| crystal | symmetry | system | method | remark | calculated band-gap energy [eV] | measured |
|---|---|---|---|---|---|---|
| SnSc3O | Pm-3m | - | HISS | - | 0.00 | - |
| ZnPt3 | Cmmm | - | r2SCAN+SOC | - | 0.00 | - |
| AlSrNaH6 | F-43m | - | HSE06 hybrid DFT | - | 3.62 | - |
| NiPd2RuGe2 | P-4m2 | under uniaxial strain of +0.5% in the [001] direction | HISS | - | 0.00 | - |
| K3LuBi2O8 | P-3m1 | - | HSE06 hybrid DFT | - | 3.04 | - |
| Zr3C2N | P-3m1 | - | HSEsol+SOC | - | 0.00 | - |
| Ca2AuO2I | R-3m | - | revTPSS | - | 2.31 | - |
| TiSi3C4 | R3m | at 8 GPa | AM05 | - | 1.14 | - |
| ZnAgZr4 | P4/mmm | - | DFT (PBEsol) | - | 0.00 | - |
| MnHgSeTe | P3m1 | - | HSE06 hybrid DFT | not the ground state; doubtful | 0.28 | - |
| In4AsP3 | Cm | - | HSE12s | - | 1.19 | - |
| CdPtF6 | R-3 | - | HSE06 hybrid DFT | - | 4.45 | - |
| TaS2 | R-3m | -1.6% equibiaxial strain in (0001) | OFR2 | - | 0.00 | - |
| GaLaLi2O4 | I-42m | - | DFT (PBEsol) | - | 4.24 | - |
| Ca4SSe3 | Cmmm | -3.6% equibiaxial strain in (001) | r2SCAN meta-GGA | - | 2.25 | - |
| InB3Sb2As2 | Amm2 | (001) in-plane biaxial strain of -4.5%, no out-of-plane cell relaxation | PBEsol+D3(BJ) | - | 0.00 | - |
| MnPd5 | P4/mmm | - | PBEsol+DMFT | not the ground state | 0.00 | - |
| Ni2La | Fd-3m | lattice parameters set to LaRh2 values | r2SCAN+rVV10 | - | 0.00 | unstrained Ni2La (phase not stated): band gap = 0 eV (a metal, no gap) |
| Pt3PdTi4Ge4 | P-43m | - | DD-r2SCANH | - | 1.32 | - |
| PbGe4C | P3m1 | - | HSE06 hybrid DFT | - | 0.00 | - |
| MnMgTeO6 | P312 | - | HSEsol | not the ground state | 3.89 | - |
| GaAl3Ca2Te8 | Pm | - | HSE06 hybrid DFT | - | 1.73 | - |
| TiZrAs2 | P-6m2 | - | PBEsol+DMFT | - | 0.00 | - |
| MgCaSbH | P4/nmm | lattice parameters set to CaMgBiH values | TPSSh | - | 0.87 | - |